First-principles data

We ran GGA-PBEsol on KLiZnTe2 (I-4m2) and found that its static k value is 12.6.
We ran r²SCAN on triclinic Na3LuBrCl5 (No. 1) and found that its static k value is 6.2.
We ran GGA-PBEsol on ilmenite CdSnO3 (R-3) (+1.5% uniaxial strain along [11-20]) (remark: doubtful) and found that its static k value is 13.0.
When Cd3Al2Te6 (R3) is calculated with GGA-PBEsol, the static k value is 10.9.
When rhombohedral Ba2CuO2F (No. 166) (+2% equibiaxial strain in (0001)) is calculated with GGA-PBEsol, the static k value is 13.6.
We ran PBEsol+D3(BJ) on monoclinic Na2CuGaF6 (No. 12) and found that its static k value is 5.3.
We ran r²SCAN on MgZn3Se3Te (Amm2) (+3% biaxial strain in the (001) plane) and found that its static k value is 9.5.
We ran r2SCAN+D3(BJ)-ATM on RhClBr2 (C2/m) and found that its static k value is 6.2.
When wurtzite MgSe (P63mc) (+1.5% biaxial strain in the (11-20) plane, other dimensions held) is calculated with r²SCAN, the static k value is 6.9.
We ran r²SCAN on spinel cadmium aluminate (No. 227) ([110], [001] shear strain component = +4.5%) and found that its static k value is 9.3.
When orthorhombic Hf3GeO8 (No. 71) is calculated with GGA-PBEsol (remark: doubtful: two programs disagree under PBEsol), the static k value is 29.0.
We ran r²SCAN on rhombohedral Lu2OSeF2 (No. 166) (+2% biaxial strain parallel to (11-20), zero out-of-plane strain) and found that its static k value is 17.5.
We ran r²SCAN on orthorhombic Na3SbS2Se2 (No. 42) and found that its static k value is 13.5.
When titanium dioxide(B) (No. 12) (uniaxial strain ∥ [010]: +1%, transverse dimensions constant) is calculated with GGA-PBEsol, the static k value is 34.8. When unstrained TiO2 (tetragonal) is measured, the static permittivity is 100 (at 1 MHz).
We ran GGA-PBEsol on orthorhombic ordered Mg0.25Cd0.75Se (No. 25) (remark: doubtful) and found that its static k value is 10.0.
We ran GGA-PBEsol on YGaAl2N4 (Pmm2) and found that its static k value is 11.1.
When orthorhombic Rb2Li2TeSe (No. 74) (uniaxially strained by +1% along [001]) is calculated with GGA-PBEsol, the static k value is 9.0.
When rhombohedral Zn3InAlSe6 (No. 146) is calculated with r²SCAN, the static k value is 9.5.
We ran GGA-PBEsol on triclinic Zn3CdSSe2Te (No. 1) (remark: doubtful) and found that its static k value is 10.9.
When γ-dicalcium silicate (No. 62) is calculated with GGA-PBEsol, the static k value is 8.2.
When rhombohedral Na2ScO6Cl (No. 148) is calculated with SOGGA (remark: doubtful), the static k value is 33.3.
We ran r2SCAN+D3(BJ)-ATM on Ag2ScF5 (Immm) and found that its static k value is 8.9.
When monoclinic Ba3SrAu2O4Br2 (No. 8) (constrained to the Ba3SrAu2O4I2 lattice) is calculated with GGA-PBEsol, the static k value is 10.4.
When rhombohedral Zn7S4Se3 (No. 160) is calculated with GGA-PBEsol, the static k value is 9.5.
When rhombohedral magnesium cyanamide (MgCN2) (No. 166) (+2% equibiaxial strain in (0001)) is calculated with r²SCAN, the static k value is 8.5.
We ran N12 on cubic gallium niobate (GaNbO4) (No. 216) (uniaxially strained by -0.75% along [110]) and found that its static k value is 4.4.
We ran GGA-PBEsol on orthorhombic Ga4S4TeSe (No. 44) (constrained to the Al4S4TeSe lattice) and found that its static k value is 9.0.
When orthorhombic SrZn2O3 (No. 71) is calculated with r2SCAN+D4, the static k value is 20.7.
When tetragonal silver tetrachlorogallate (AgGaCl4) (No. 82) is calculated with GGA-PBEsol, the static k value is 5.3.
When orthorhombic Li3Cl2At (No. 44) (+2.4% equibiaxial strain in (001)) is calculated with GGA-PBEsol, the static k value is 6.0.
When rhombohedral CsYIn2Br6 (No. 146) is calculated with GGA-PBEsol, the static k value is 11.1.
When MgTiRhGa (F-43m) is calculated with GGA-PBEsol, the static k value is 39.7.